Calculated properties

According to HSE06-D3(BJ)//r2SCAN+rVV10, the reaction Si2H5* + H* → SiH2* + SiH4(g) (elimination from an adsorbed fragment; the group's SiH3 leaves with the other site's H) at two neighbouring rebonded atoms at a step's foot (Si-Si2H5 and Si-H) on Si(001)-(2×1):H surface with SB steps of the rebonded type, bare only at the reaction site (A = 4.73 nm² per surface cell) (remark: not checked against measurements) has an activation barrier of 2.58 eV and a reverse barrier (from the adsorbed products) of 1.53 eV.
At the transition-state theory on optB88-vdW//r2SCAN+rVV10 level, bis(ethylcyclopentadienyl)ruthenium adsorbed on a full inhibitor layer of hexamethyldisilazane (bound by SiMe3(NHSiMe3) → Si2C6H18N* + ½ H2; 1.7 per nm²), less one molecule per cell, on bare (100) face of TiN (10 Pa gas pressure, 1.78 nm² cell) (remark: not checked against measurements; with estimated vibrations) shows a log10 of the equilibrium fractional coverage by the intact molecule, ignoring reactions (250 °C) of -0.8.
According to r²SCAN, a Zn atom (bonded to 5 O; to 4 O without the defect; 2.43 Å from the defect) at interstitial H (charge -1; as a hydroxyl; nearest metals Zn at 2.2 Å, Zn at 2.3 Å, Zn at 2.4 Å, Zn at 2.6 Å and In at 2.8 Å) in a-InZnO (In:Zn = 1:3) (remark: such values missed their lab check; a learned potential made the glass; it may ionize in a larger cell; metals trap two of the electrons, and in HSE06 such forms are almost never as stable as charge +1) has a quadrupole coupling C_Q of ⁶⁷Zn of 14.7 MHz and a field-gradient asymmetry η of 0.27.
At the HSE level, the (122) twin boundary in monoclinic HfO2 (remark: not checked against measurements) shows a grain boundary energy of 1.342 J/m².
According to r2SCAN+rVV10, the etch step (*N)3Si(NH2) + HF(g) → (*N)2SiF(NH2) + *NH (HF breaking the Si-N back bond, with a neighbouring group of the surface as the proton's relay) on β-Si3N4(10-10) with a mixed termination of 4.5 NH2 nm⁻² and 4.5 NH nm⁻² (simulation cell of 1.32 nm²) (remark: this method missed its lab check on barriers) has an activation barrier (from the adsorbed state) of 1.91 eV, a transition-state energy (relative to the separated reactants) of 1.01 eV and a reverse barrier of 1.50 eV.
At the ωB97X-D3(BJ) level, gaseous GeI3⁻ (singlet, anion of: triiodogermyl radical) shows a zero-point energy of 0.051 eV.
At the PBE0-D3(BJ)/SMD//B3LYP-D4 level, the aqueous conversion of H3PO4 and Si(OH)(OSiH3)(NHSiH3)2 into SiH3(NH2) and Si(OH)(OSiH3)(NHSiH3)(OP(O)(OH)2) (undissociated solutes at 1 mol L⁻¹ in pure water, no explicit solvent molecules) (remark: checked against only a few measurements) shows a Gibbs energy of reaction at 25 °C of -29.1 kJ/mol.
At the LDA level, an antiparallel-stacked PtS2 bilayer in the AbC AcB configuration (stacking sequence read from the bottom up, capital letters denote anions) (remark: not checked against measurements) shows a calculated band gap of 0.92 eV.
At the r2SCAN+rVV10 level, the band of the bend of CH bonded to two C and Hf (the 5th highest in wavenumber of 6 such; 2 modes per cell) at the reacting site after the step O-H* + O-Hf(C5H5)(NMe2)2* → (O)2Hf(C5H5)(NMe2)* + HNMe2 (earlier: HfCp(NMe2)3 binds at O-H and loses NMe2 as HNMe2) on amorphous SiO2 slab bearing 4.1 OH per square nanometer of surface (in-plane cell area of 1.5 nm²) (remark: not checked against measurements; one small patch, and a learned potential made the glass; the product may have lower forms) shows an infrared intensity (per cell, field normal to the surface) of 1.6 km/mol.
According to PBE0-D3(BJ)//ωB97X-D3(BJ), the gas-phase dissociative ionization e⁻ + MoMeF → MoF + CH3⁺ + 2 e⁻ (remark: not checked against measurements) has a thermochemical threshold energy at 0 K of 12.40 eV.
At the optB88-vdW//rev-vdW-DF2 level, the Mo(CH2CHCH2)(CO) adsorbate on Mo(321) (remark: the same calculation in rev-vdW-DF2 missed its lab check) shows a formation energy (against Mo(s), CH4(g), H2O(g) and H2(g)) of 1.77 eV.
At the r2SCAN + Boltzmann transport with electron-phonon scattering level, gamma-TiH in P42/mmc (remark: this method missed its lab check on Hall coefficients for a constant mean free path; the lattice has imaginary phonons at 295 K in one or more functionals; so anisotropic that a polycrystal's value can lie far from the mean; may not be converged) shows an ordinary weak-field Hall coefficient at 295 K (negative if electron-like) (field along a) of 1.18 ×10⁻¹⁰ m³/C, an ordinary weak-field Hall coefficient at 295 K (negative if electron-like) (field along c) of 1.84 ×10⁻¹⁰ m³/C, an ordinary weak-field Hall coefficient at 295 K (negative if electron-like) (averaged over directions) of 1.40 ×10⁻¹⁰ m³/C and a phonon-limited Hall mobility at 295 K (from the means over directions) of 4.5 cm²/(V s).
According to transition-state theory on r2SCAN+rVV10, tetrakis(ethylmethylamido)hafnium adsorbed on a full inhibitor layer of butanal (bound by butanal → C4H7O* + ½ H2; 3.8 per nm²) on bare Ru(0001) (1.57 nm² cell, gas at 10 Pa) (remark: not checked against measurements; with estimated vibrations) has a log10 of the equilibrium fractional coverage by the intact molecule, ignoring reactions (250 °C) of -9.3.
At the rev-vdW-DF2 level, interstitially dissolved O in the subsurface region of Al3Sc(111) terminated by Al and Sc (O in its lowest-energy position at depths up to 2.15 Å, 1.1 atoms nm⁻²) shows a largest displacement of a host atom of 0.38 Å and a strain energy of the host lattice of 0.49 eV.
According to harmonic transition-state theory on optB88-vdW//rev-vdW-DF2, the reaction NH2N* → NH2* + N* on Mo/N-terminated β-Mo2N(001) (remark: the same calculation in rev-vdW-DF2 missed its lab check on barriers) has a log10 of the forward rate constant in s⁻¹ (200 °C) of 11.6, a log10 of the forward rate constant in s⁻¹ (300 °C) of 11.9, a log10 of the forward rate constant in s⁻¹ (400 °C) of 12.2 and a log10 of the backward rate constant in s⁻¹ (300 °C, per site at unit coverages) of -4.9.
According to LC-ωPBE-D3(BJ)/SMD//B3LYP-D4 with no outer waters and a literature proton hydration energy, the aqueous half-reaction [WO(OH)(H2O)4]²⁺ + e⁻ ⇌ [W(OH)3(H2O)3]⁺ (remark: the same calculation in ωB97M-V/SMD missed its lab check; the method's mean absolute error on like measurements is 0.44 V) has a standard reduction potential vs SHE of -0.22 V.